DFT results

## Cu1 In1 Mg2 Se4 (Pmn2_1)
hybrid DFT (HSE06) results
calculated smallest direct gap: 1.94 eV
calculated fundamental gap including spin–orbit effects: 1.88 eV
ρ_calc: 4.38 g/cm3
energy above the convex hull of competing phases: 14 meV per atom

## FeAl3Si2 (I4cm)
DFT (r2SCAN) results
shear modulus of elasticity: 84 GPa
E-modulus: 207 GPa

## Pd1 Te5 (P-3m1)
DFT (r2SCAN) results
magnetization M: 0.00 μB per atom

## RbMnBr3 (P63cm)
r²SCAN+U+rVV10 results
calculated smallest direct gap: 4.10 eV

## Cu1 F6 Pt1 (P-1), temperature: 300
hybrid DFT (HSE06) results
remark: without scattering by spins
κph at 300 K along the most thermally conductive direction, from the BTE at the HSE06 level: 3.59 W/(m K)
κL,avg (300 K, isotopically pure, BTE, HSE06): 2.86 W/(m K)
lattice thermal conductivity along the a axis at 300 K from the Boltzmann transport equation with HSE06: 2.45 W/(m K)
b-axis lattice thermal conductivity at 300 K (HSE06, phonon BTE): 2.54 W/(m K)
c-axis lattice thermal conductivity at 300 K from the Boltzmann transport equation with HSE06: 2.67 W/(m K)

## Ag1 Al8 (I4/mmm)
DFT (r2SCAN) results
bulk modulus: 94 GPa

## PtB (platinum monoboride) (R-3m)
r²SCAN+D4 results
magnetization M: 0.00 μB per atom

## LuMn6Sn6 (P6/mmm)
r²SCAN+DMFT at 600 K with a fixed double counting, paramagnetic, with an assumed rate for phonons results
ρ_DMFT(600 K): 226 μΩ·cm
DMFT thermopower in the paramagnetic state at 600 K: -3 μV K⁻¹

## Cd1 Pt2 Zn1 (P4/mmm)
r²SCAN with the coupling to phonons results
linear specific heat coefficient at the r2SCAN level: 2.49 mJ/(mol K²)

## (1 0 0) double perovskite barium holmium niobate surface
DFT (r2SCAN) results
E_surf: 1.11 J m⁻²

## TiTaB4 (P6/mmm)
Eliashberg theory (on r²SCAN's linear response, with PBEsol's spin-orbit correction) results
Sommerfeld coefficient γ (r2SCAN, SOC-corrected where applicable): 4.27 mJ/(mol K²)
Tc (anisotropic Eliashberg, r2SCAN, any SOC correction included): 0.1 K
EPC constant λ: 0.33
isotropic Eliashberg Tc (r2SCAN, SOC-corrected where applicable): 0.0 K
λep⟨(ħω)²⟩ in r²SCAN, including any correction for spin–orbit coupling: 990 meV²
logarithmic average phonon frequency ω_log in r2SCAN, including any spin-orbit correction: 40.1 meV

## ordered Cd0.25Zn0.75Se (P-43m)
Boltzmann equation in the hybrid HSE06 results
ratio of coherences' conductivity κC to total lattice thermal conductivity at 300 K (Boltzmann equation, HSE06): 2.00 %
highest-to-lowest directional ratio of lattice thermal conductivity κl at 300 K obtained by solving the BTE with HSE06: 1.00
smallest principal value of the HSE06 BTE lattice thermal conductivity tensor at 300 K: 8.83 W/(m K)
HSE06 mean relative line width of the phonon modes at 300 K from the Peierls-Boltzmann equation: 1.20 %
average lattice thermal conductivity at 300 K (HSE06): 8.8 W/(m K)

## (0 1 3) Cd2 In3 Li3 surface (Immm)
r²SCAN+rVV10 results
E_vac − EF: 3.41 eV

## Nb2VC2 (R-3m)
isotropic Eliashberg theory in r²SCAN results
superconducting transition temperature from isotropic Eliashberg theory: 0.5 K

## Fe2 In1 Sc6 (Immm)
DFT (r2SCAN) results
maximum local magnetic moment: 2.23 μB
volume magnetization μ0M: 0.08 T
abs((N_↑ − N_↓)/(N_↑ + N_↓)) at EF: 5 %
energy of the lowest non-ferromagnetic order relative to the ferromagnetic state: 12 meV per magnetic atom

## Co3 Mg2 Si1 (R-3m)
DFT (r2SCAN) results
remark: the magnetic order is undecided
maximum local magnetic moment: 1.58 μB
volume magnetization μ0M: 0.00 T
abs((N_↑ − N_↓)/(N_↑ + N_↓)) at EF: 0.00 %
energy of the lowest non-ferromagnetic order relative to the ferromagnetic state: -1 meV per magnetic atom